First-principles data

When gaseous BMeBr (name: bromo(methyl)boron) is calculated with binary-encounter-Bethe (BEB) theory on G0W0 levels//ωB97X-D3(BJ) (remark: not checked against measurements), the Maxwellian EII rate coefficient at kT_e = 2 eV is 3.7e-16 m³/s, the Maxwellian EII rate coefficient at kT_e = 3 eV is 2.6e-15 m³/s, the Maxwellian EII rate coefficient at kT_e = 5 eV is 1.5e-14 m³/s and the Maxwellian EII rate coefficient at kT_e = 10 eV is 7.3e-14 m³/s.

When the reaction HCHO* → HCO* + H* on Ir(111) precovered with 1.9 (EtCp) per nm² (1.61 nm² cell) is calculated with rev-vdW-DF2 (remark: this method missed its lab check on clean surfaces' barriers; the saddle is mainly another motion than the bond's breaking; the clean surface's cell may differ in width; the clean surface's value is doubtful), the change in transition-state energy from the clean surface, with both energies relative to the gas is 0.01 eV.